## ZnTe (space group F-43m) doped with Ga to 1.1×10²¹ cm⁻³ (6.25% substitution of Zn), periodic array of neutral dopants, at the undoped r2SCAN+rVV10 lattice, no spin-orbit coupling
TASK on r2SCAN geometries results
remark: not checked against measurements
calculated mean energy of the majority-spin Ga s level in the gap (above the valence band edge): 1.83 eV
calculated bottom of the majority-spin Ga s level in the gap (above the valence band edge): 1.61 eV
calculated top of the majority-spin Ga s level in the gap (above the valence band edge): 1.90 eV
filling of the majority-spin Ga s level in the gap: 100 %
share on Ga of the majority-spin Ga s level in the gap: 31 %